Calculated properties

Q: What does MACE-MPA-0 (machine-learned potential) give for Hf3Fe2Ni in P4/mmm?
A: The GH is 61.06 GPa, the VRH-averaged elastic modulus E is 159.0 GPa, the single-crystal elastic constant C11 is 233.8 GPa, the single-crystal elastic constant C12 is 83.55 GPa, the single-crystal elastic constant C13 is 89.90 GPa and the single-crystal elastic constant C33 is 208.6 GPa.

Q: What does r2SCAN+D3(BJ)+SOC give for ZnYSn2 in I4/mmm?
A: The average DOS within approximately ±0.2 eV of the Fermi level is 0.357 states/eV per atom and the mean magnitude of the group velocity on the Fermi surface is 8.823 10⁵ m/s.

Q: What does PET-OMAD-S (machine-learned potential) give for A15 V3Ge (-0.5% uniaxial strain along [001]) (remark: without LO-TO splitting)?
A: The ω_max(Γ) is 271 cm^-1.

Task: estimate the r2SCAN result for BaCaZnS3 in Cmcm.
Answer: effective mass of electrons 0.47 m₀

Task: estimate the r2SCAN result for kesterite-type Cu2ZnGeTe4 (+2% uniaxial strain along [100]).
Answer: average volume per atom 27.3 Å³ per atom

Task: estimate the HSE06 result for ZrTi2InC in P4/mmm.
Answer: average volume per atom 16.3 Å³ per atom

Task: estimate the SevenNet-l3i5 (machine-learned potential) result for Ta4CuNi2 in Cmmm.
Answer: bulk modulus B0 218 GPa

Task: estimate the PBEsol result for Sr2MnO2Cl2 in I4/mmm (-1.6% uniaxial strain along [001]).
Answer: average DOS within approximately ±0.2 eV of the Fermi level 0.324 states/eV per atom, DOS spin polarization near EF -72.05 %, max. atomic spin moment ms 3.491 Bohr magnetons, strain energy per atom 1.038 meV/atom and longitudinal stress in uniaxial tension (+) or compression (−) -1.189 GPa

Q: What does DD-r2SCANH give for GaAl2As2Sb in I-4m2 (+2.25% uniaxial strain along [100])?
A: The theoretical direct band gap is 1.607 eV.

Task: estimate the GW (G0W0 from r2SCAN) result for In3Ga5P2As6 in R3m.
Answer: theoretical E_gap 0.79 eV

Q: What does OFR2 give for C7Ge4Si in P3m1?
A: The average DOS within approximately ±0.4 eV of the Fermi level is 0.113 states/eV per atom.

Task: estimate the PBEsol result for Na3InP2 in Ibam (-2% biaxial strain in the (001) plane) (remark: doubtful).
Answer: mean clamped-ion dielectric constant 8.015 and static refractive index n(0) averaged over directions 2.831